Crystal & Space group & System & Theory & Remark & Surface energy [J/m²] \\
\hline
Ti$_3$SnO$_8$(10-1) & P2, monoclinic & - & r2SCAN+rVV10 & - & 1.61 \\
Ca$_2$Pt$_8$Si(151) & Amm2, orthorhombic & - & DFT (r2SCAN) & - & 1.50 \\
SrCdF4 & I41/a & (112) surface & DFT (r2SCAN) & - & 0.42 \\
cubic Laves phase YRh$_2$(111) & - & - & DFT (r2SCAN) & - & 1.95 \\
Na$_6$CaBr$_8$(100) & Fm-3m, cubic & - & DFT (r2SCAN) & - & 0.18 \\
AgAlO2 & Pna21 & (100) surface & DFT (r2SCAN) & - & 1.28 \\
SrGa4O7 & C2/c & (100) surface & DFT (r2SCAN) & perhaps lowered by a distortion & 1.06 \\
In4As3Se & I-42m & (211) surface & r2SCAN+rVV10 & - & 0.52 \\
Sr$_2$ZrO$_4$(110) & P4$_2$/ncm, tetragonal & - & DFT (r2SCAN) & - & 1.08 \\
NbW$_2$Mo$_8$(31-1) & C2/m, monoclinic & - & DFT (r2SCAN) & - & 3.46 \\
C14 MgIr$_2$(20-21) & - & - & DFT (r2SCAN) & - & 2.07 \\
LaBi$_5$O$_9$(001) & Cm, monoclinic & - & r2SCAN+rVV10 & perhaps lowered by a distortion & 0.44 \\
LiSc$_3$Rh$_4$(02-21) & R-3m, rhombohedral & - & DFT (r2SCAN) & - & 1.94 \\
HfTi$_3$N(20-1) & Pm, monoclinic & - & DFT (r2SCAN) & - & 2.31 \\
Cu2HgSnTe4 & I-42m & (110) surface & r2SCAN+rVV10 & - & 0.47 \\
Hf$_2$TiN(100) & Cmmm, orthorhombic & - & DFT (r2SCAN) & - & 1.88 \\